DFT results

With PBE0-D3(BJ) on r2SCAN+rVV10 geometries, we obtain for the reaction Sn-O + NH3 → Sn-NH2 + H-O of one molecule with one Sn-O bond in ZnSnO$_3$ glass (at one representative 2.03 Å Sn–O bond, attacked Sn coordinated by 6 O, leaving O by 1 Zn and 2 Sn at 106° and 128° to that bond) (remark: a learned potential made the glass; a higher saddle may lie on the way) a computed band gap E$_g$ at Γ for the transition structure of 3.02 eV.